Al2PSb [R3m, no. 160] (pressurized to 1 GPa) was studied in HSE06, where its calculated band-gap energy equals 1.09 eV.
ThOsH6 [R-3m] was studied in r²SCAN, where its V/N equals 8.7 Å³/atom.
Within PET-MAD-S 1.6 (machine-learned potential), FeRu3Ga12 [Amm2, no. 38] is found to have a lowest q = 0 optical phonon frequency ν_opt (minus sign if imaginary) of 59.14 cm-1.
Within r²SCAN, Y2HfIn2 [Immm, no. 71] is found to have an electrical resistivity at 300 K of 72.7 micro-ohm cm.
GaAlAsSb [Pmm2, no. 25] was studied in r²SCAN (remark: without LO-TO splitting), where its maximum zone-center phonon frequency (no LO-TO splitting) equals 349 cm-1.
Sr2CAs2ClBr [Cm, no. 8] was studied in SevenNet-0+D3(BJ) (machine-learned potential) (remark: doubtful: it relaxed to a cell whose proportions differ from the given one's by over 8%; without LO-TO splitting), where its maximum zone-center phonon frequency (no LO-TO splitting) equals 1056 cm-1.
Within PBEsol, MgBeGe2P4 [I-4] (remark: doubtful) is found to have an average high-frequency dielectric constant of 10.70 and a long-wavelength refractive index n_∞ averaged over polarisation directions of 3.271.
Hf4AlP [I422, no. 97] was studied in r²SCAN+D3(BJ), where its V/N equals 18.5 Å³/atom.
Within r²SCAN+rVV10, Hf2PtSe3STe2 [Cm, no. 8] (biaxially strained by +2% in the (001) plane) is found to have a calculated E_g (direct) of 0.811 eV.
AcSBr [P4/nmm, no. 129] was studied in r²SCAN, where its calculated band-gap energy equals 3.59 eV.
SiGeO4 [P1, no. 1] was studied in r²SCAN (remark: without LO-TO splitting), where its maximum zone-center phonon frequency (no LO-TO splitting) equals 1117 cm-1.
Within HSE06, MgHg4STe4 [Imm2, no. 44] is found to have an electron effective mass m* of 0.04 m_0.
Zn2In [Cmcm, no. 63] was studied in HSE06, where its D(E) averaged from about 0.2 eV below to about 0.2 eV above E_F equals 0.284 states/eV per atom.
Within rev-vdW-DF2, NaLaLi2Cl6 [R3, no. 146] is found to have a V/N of 23.4 Å³/atom.
CsRbAuCl [F-43m] was studied in HSE06, where its calculated E_g (direct) equals 4.035 eV.
Within BEEF-vdW, Mg3CdB8 [P6/mmm, no. 191] is found to have a speed of sound (shear waves, polycrystal) of 5.158 km s⁻¹ and a Θ_D (elastic) of 788.6 K.
Within r²SCANh, Al5N2P2As [Imm2] (on the lattice of Ga5N2P2As) is found to have a calculated band-gap energy of 1.92 eV.
Within HSE06, rocksalt InAs [Fm-3m, no. 225] is found to have a D(E) averaged from about 0.2 eV below to about 0.2 eV above E_F of 0.490 states/eV per atom and a Fermi-surface average of v_F of 8.849 10⁵ m/s.
ScHfZr3 [Cm] (+2.4% biaxial strain in the (001) plane) was studied in HSE06, where its calculated band-gap energy equals 0.00 eV.
Within LDA, MgPb2I6 [C2/m, no. 12] is found to have an electron effective mass m* of 0.37 m_0.
Na2PdC2 [P-3m1, no. 164] (-3.6% [0001] uniaxial strain) was studied in r²SCAN, where its elastic strain energy equals 29.49 meV per atom and its uniaxial stress σ (positive in tension) equals -15.58 GPa.
BaSrWAlO6 [F-43m, no. 216] was studied in LAK, where its D(E) averaged from about 0.4 eV below to about 0.4 eV above E_F equals 0.476 states/eV per atom.
Within HSE06, Zr4AlB7 [P-6m2, no. 187] is found to have a V/N of 11.1 Å³/atom.
gamma-InSe [R3m, no. 160] was studied in DD-RSH-CAM, where its calculated E_g (direct) equals 1.504 eV. In experiments on it, the smallest direct gap is 1.35 eV (rhombohedral).
Pr2Mn4Si3Ge [Amm2, no. 38] was studied in HSE06, where its calculated band-gap energy equals 0.00 eV.
BaCaAg4S4 [C2/m, no. 12] was studied in SevenNet-l3i5 (machine-learned potential), where its shear modulus (VRH average) equals 17.29 GPa, its E_Hill equals 46.82 GPa, its highest zone-center phonon frequency of the computed cell equals 249.9 cm-1, its formation energy referenced to the P-3m1 phases of CaAg2S2 and BaAg2S2 equals 19.83 meV per atom, its Poisson's ratio (Voigt–Reuss–Hill average) equals 0.354 and its longitudinal wave velocity of the polycrystalline aggregate equals 3.796 km s⁻¹.
Within PBEsol, Ca2CuO4 [I4/mmm, no. 139] (at the lattice parameters of Sr2CuO4) is found to have a D(E) averaged from about 0.2 eV below to about 0.2 eV above E_F of 0.581 states/eV per atom.
Within PBEsol, HgHfO3 [R-3c] is found to have a bulk modulus K of 186 GPa.
CdSnSTe [Pmm2, no. 25] was studied in r²SCAN (remark: without LO-TO splitting), where its maximum zone-center phonon frequency (no LO-TO splitting) equals 235 cm-1.
LaNbS4 [C2/c] was studied in r²SCAN, where its E_form equals -1.64 eV atom⁻¹.
Within PBEsol, KAlS2 [R-3m, no. 166] is found to have a V/N of 20.1 Å³/atom.
Within HSE06, In2Ga3Al2P7 [R3m, no. 160] (at the lattice parameters of In2Ga3Al2As7) is found to have a calculated band-gap energy of 1.31 eV.